First-principles data

harmonic transition-state theory on RPBE//rev-vdW-DF2 predicts that the surface reaction BN(CH₃)₂_ads → N(CH₃)₂_ads + B_ads on single-crystal Mo(111) has a log10 of the forward rate constant in s⁻¹ (200 °C) of 3.2, a log10 of the forward rate constant in s⁻¹ (300 °C) of 5.0 and a log10 of the forward rate constant in s⁻¹ (400 °C) of 6.2.
harmonic transition-state theory on optB88-vdW//rev-vdW-DF2 gives isomerization of the cyclic adsorbate cyclo[CCCHCHCHCH]* to ring-opened CCHCHCHCHC* on Ru(0001) (remark: the same calculation in rev-vdW-DF2 missed its lab check on barriers) a log10 of the forward rate constant in s⁻¹ (200 °C) of 4.8, a log10 of the forward rate constant in s⁻¹ (300 °C) of 6.3, a log10 of the forward rate constant in s⁻¹ (400 °C) of 7.3 and a log10 of the backward rate constant in s⁻¹ (300 °C) of 0.9.
harmonic transition-state theory on optB88-vdW//rev-vdW-DF2 predicts that loss of one H atom from adsorbed SiH₄ to the surface, forming SiH₃* and H*, on Si-terminated MoSi₂(112) in the tetragonal phase (remark: the same calculation in rev-vdW-DF2 missed its lab check on barriers) has a log10 of the forward rate constant in s⁻¹ (200 °C) of 5.5, a log10 of the forward rate constant in s⁻¹ (300 °C) of 6.4, a log10 of the forward rate constant in s⁻¹ (400 °C) of 7.0, a log10 of the backward rate constant in s⁻¹ (300 °C, per site at unit coverages) of -1.6 and a log10 of the reaction probability per collision from the gas (300 °C) of -4.9.
harmonic transition-state theory on RPBE//rev-vdW-DF2 predicts that the reaction C2H6* → 2 CH3* on Ni(111) (remark: the reactant is unbound in this method, so this means little) has a log10 of the forward rate constant in s⁻¹ (200 °C) of -14.9, a log10 of the forward rate constant in s⁻¹ (300 °C) of -10.3 and a log10 of the forward rate constant in s⁻¹ (400 °C) of -7.1.
harmonic transition-state theory on optB88-vdW//rev-vdW-DF2 predicts that Ta(NH)Cl₅* decomposition to TaCl₅* and NH* over the N-terminated (10-11) facet of epsilon-TaN (remark: the same calculation in rev-vdW-DF2 missed its lab check on barriers; further bonds break past the saddle) has a log10 of the forward rate constant in s⁻¹ (200 °C) of -2.8, a log10 of the forward rate constant in s⁻¹ (300 °C) of 0.1, a log10 of the forward rate constant in s⁻¹ (400 °C) of 2.1 and a log10 of the backward rate constant in s⁻¹ (300 °C, per site at unit coverages) of -12.1.
harmonic transition-state theory on RPBE//rev-vdW-DF2 predicts that the breakup of surface-bound SiHCH₃ into surface-bound SiCH₃ and H fragments on (021)-oriented, Si-terminated C49 TiSi₂ (crystal axes chosen so that a < c < b) has a log10 of the forward rate constant in s⁻¹ (200 °C) of 11.7, a log10 of the forward rate constant in s⁻¹ (300 °C) of 12.0, a log10 of the forward rate constant in s⁻¹ (400 °C) of 12.3 and a log10 of the backward rate constant in s⁻¹ (300 °C, per site at unit coverages) of 7.6.
harmonic transition-state theory on r2SCAN+rVV10//rev-vdW-DF2 predicts that the elementary step AlH(CH₃)₂F* + RhF₅* → Al(CH₃)₂F* + RhHF₅* on Al/Rh-terminated RhAl(110) (remark: the same calculation in rev-vdW-DF2 missed its lab check on barriers; a pose with a barely broken bond is lower; only an estimate, as no saddle converged; further bonds break past the saddle) has a log10 of the forward rate constant in s⁻¹ (200 °C, per site at unit coverages) of -7.1, a log10 of the forward rate constant in s⁻¹ (300 °C, per site at unit coverages) of -4.0 and a log10 of the forward rate constant in s⁻¹ (400 °C, per site at unit coverages) of -1.8.
harmonic transition-state theory on r2SCAN+rVV10//rev-vdW-DF2 predicts that the elementary step HN(CH₃)₂* + * → N(CH₃)₂* + H* on RuAl(100) with Al termination (remark: the same calculation in rev-vdW-DF2 missed its lab check on barriers) has a log10 of the forward rate constant in s⁻¹ (200 °C) of 4.3, a log10 of the forward rate constant in s⁻¹ (300 °C) of 5.9, a log10 of the forward rate constant in s⁻¹ (400 °C) of 7.0, a log10 of the backward rate constant in s⁻¹ (300 °C, per site at unit coverages) of 6.2 and a log10 of the reaction probability per collision from the gas (300 °C) of -1.2.
harmonic transition-state theory on RPBE//rev-vdW-DF2 predicts that the reaction Ni(dmap)* → Ni(CH3N(CH3)CHCH(CH3)O)* + H* on Ni/Si-terminated NiSi(111) (dmap: 1-dimethylamino-2-propoxide) has a log10 of the forward rate constant in s⁻¹ (200 °C) of -3.9, a log10 of the forward rate constant in s⁻¹ (300 °C) of -1.0, a log10 of the forward rate constant in s⁻¹ (400 °C) of 1.1 and a log10 of the backward rate constant in s⁻¹ (300 °C, per site at unit coverages) of 0.0.
harmonic transition-state theory on rev-vdW-DF2 gives Al(CH₃)₃(a) + RhCl₃(a) → Al(CH₃)₃Cl(a) + RhCl₂(a) on a Rh(111) surface (remark: this method missed its lab check on barriers; close to its periodic image, so may depend on the cell's size; only an estimate, as no saddle converged; further bonds break past the saddle) a log10 of the forward rate constant in s⁻¹ (200 °C, per site at unit coverages) of 2.3, a log10 of the forward rate constant in s⁻¹ (300 °C, per site at unit coverages) of 4.2 and a log10 of the forward rate constant in s⁻¹ (400 °C, per site at unit coverages) of 5.7.
harmonic transition-state theory on RPBE//rev-vdW-DF2 gives the conversion of adsorbed NH₃ and adsorbed chlorine into adsorbed NH₂ and adsorbed HCl on W(110) (remark: only an estimate, as no saddle converged) a log10 of the forward rate constant in s⁻¹ (200 °C, per site at unit coverages) of -5.2, a log10 of the forward rate constant in s⁻¹ (300 °C, per site at unit coverages) of -2.1, a log10 of the forward rate constant in s⁻¹ (400 °C, per site at unit coverages) of 0.0 and a log10 of the backward rate constant in s⁻¹ (300 °C, per site at unit coverages) of 9.1.
harmonic transition-state theory on r2SCAN+rVV10//rev-vdW-DF2 gives the reaction Ti(CH3)Cp2* → TiCp2* + CH3* on Al-terminated Al3Ti(110) (remark: the same calculation in rev-vdW-DF2 missed its lab check on barriers; only an estimate, as no saddle converged) a log10 of the forward rate constant in s⁻¹ (200 °C) of 11.8, a log10 of the forward rate constant in s⁻¹ (300 °C) of 12.0 and a log10 of the forward rate constant in s⁻¹ (400 °C) of 12.1.
harmonic transition-state theory on rev-vdW-DF2 predicts that the reaction Ti(NH2)Br2* → TiBr2* + NH2* on N/Ti-terminated TiN(100) (remark: this method missed its lab check on barriers) has a log10 of the forward rate constant in s⁻¹ (200 °C) of -1.8, a log10 of the forward rate constant in s⁻¹ (300 °C) of 0.7, a log10 of the forward rate constant in s⁻¹ (400 °C) of 2.5 and a log10 of the backward rate constant in s⁻¹ (300 °C, per site at unit coverages) of 10.5.
harmonic transition-state theory on rev-vdW-DF2 gives the elementary step *Co(acac)2 → *Co(acac) + *acac on the Co(0001) facet (acac: acetylacetonate) (remark: this method missed its lab check on barriers; it probably has a faster way to split; only an estimate, as no saddle converged) a log10 of the forward rate constant in s⁻¹ (200 °C) of 0.1, a log10 of the forward rate constant in s⁻¹ (300 °C) of 2.2, a log10 of the forward rate constant in s⁻¹ (400 °C) of 3.7, a log10 of the backward rate constant in s⁻¹ (300 °C, per site at unit coverages) of 2.4 and a log10 of the reaction probability per collision from the gas (300 °C) of 0.0.
harmonic transition-state theory on r2SCAN+rVV10//rev-vdW-DF2 gives ring opening of adsorbed cyclo[CCHCHCHCH] to adsorbed CHCHCHCCH on the mixed Hf/N-terminated HfN(100) surface (remark: the same calculation in rev-vdW-DF2 missed its lab check on barriers; the program warned about an electronic state) a log10 of the forward rate constant in s⁻¹ (200 °C) of -5.9, a log10 of the forward rate constant in s⁻¹ (300 °C) of -2.6, a log10 of the forward rate constant in s⁻¹ (400 °C) of -0.3 and a log10 of the backward rate constant in s⁻¹ (300 °C) of 6.4.
harmonic transition-state theory on optB88-vdW//rev-vdW-DF2 predicts that scission of CH₂NH₂* into CH₂NH* and H* on the (100) face of the δ phase of Ni₂Si terminated by Ni (axes b < a < c) (remark: the same calculation in rev-vdW-DF2 missed its lab check on barriers) has a log10 of the forward rate constant in s⁻¹ (200 °C) of 3.3, a log10 of the forward rate constant in s⁻¹ (300 °C) of 5.2, a log10 of the forward rate constant in s⁻¹ (400 °C) of 6.5 and a log10 of the backward rate constant in s⁻¹ (300 °C, per site at unit coverages) of 5.6.
harmonic transition-state theory on rev-vdW-DF2 predicts that the reaction H2* → 2 H* on Ir(111) precovered with 13.6 F per nm² (1.03 nm² cell) (remark: this method missed its lab check on clean surfaces' barriers) has a log10 of the forward rate constant in s⁻¹ (200 °C) of 10.1, a log10 of the forward rate constant in s⁻¹ (300 °C) of 10.6, a log10 of the forward rate constant in s⁻¹ (400 °C) of 10.9, a log10 of the backward rate constant in s⁻¹ (300 °C, per site at unit coverages) of 10.3 and a log10 of the reaction probability per collision from the gas (300 °C, if the layer doesn't block it) of 0.0.
harmonic transition-state theory on rev-vdW-DF2 predicts that the bond-breaking step that turns adsorbed CCN into adsorbed C2 plus nitrogen adatom on Al/Ni-terminated NiAl(110) (remark: this method missed its lab check on barriers) has a log10 of the forward rate constant in s⁻¹ (200 °C) of -7.5, a log10 of the forward rate constant in s⁻¹ (300 °C) of -4.2, a log10 of the forward rate constant in s⁻¹ (400 °C) of -1.8 and a log10 of the backward rate constant in s⁻¹ (300 °C, per site at unit coverages) of -5.8.